Calculated properties

Compound  System  Method  Height gain of the CuCl after 141.97 fs [Å]  Height gain of the CuCl after 167.93 fs [Å]  Height gain of the CuCl after 203.66 fs [Å]  Height gain of the CuCl after 243.84 fs [Å]
Cl-modified Cu(110) (8.4 Cl nm⁻² added to the bare surface)  recoil ejection of CuCl from the surface, recoil of 5.587 eV along the outward normal given to the entire CuCl group with the ligands it shares with neighbours, 7 Cu–Cu, 1 Cu–Cl and 2 Cl–Cu surface bonds, Cu 1.82 Å beneath the top atom, cell area 0.72 nm², 0 K, one trajectory  r2SCAN molecular dynamics  3.55  4.00  4.53  5.04